Simulation summary

Task: estimate the r²SCAN with HSE06 band edges result for a Li_Mg center in monoclinic CdMg5O6 (C2/m) (4h position, fractional coordinates 0, 0.17, 0.5, optimal growth conditions for forming this defect) (remark: further charges may be stable).
Answer: charge-state +1 formation energy (E_F at the VB maximum) 1.83 eV and charge-state -1 formation energy (E_F at the VB maximum) 1.81 eV

Task: estimate the r²SCAN with HSE06 band edges result for an Al_Si center in tetragonal Ca2GeSiN4 (I-4) (in equilibrium with the competing phases the host would decompose into).
Answer: charge-state +3 formation energy (E_F at the VB maximum) 1.62 eV, charge-state +2 formation energy (E_F at the VB maximum) 1.45 eV, charge-state 0 formation energy (E_F at the VB maximum) 2.13 eV and charge-state -1 formation energy (E_F at the VB maximum) 2.97 eV

Task: estimate the r²SCAN+rVV10 with HSE06 band edges result for a P_Se center in monoclinic PdSe2 (P21/c) (growth conditions giving the lowest defect formation energy) (remark: further charges may be stable).
Answer: charge-state -1 formation energy (E_F at the VB maximum) 1.53 eV

Task: estimate the r²SCAN+rVV10 with HSE06 band edges result for a F_O center in O1-NiO2 (P-3m1) (in equilibrium with the competing phases the host would decompose into) (remark: further charges may be stable).
Answer: charge-state +1 formation energy (E_F at the VB maximum) -0.34 eV and charge-state 0 formation energy (E_F at the VB maximum) 1.14 eV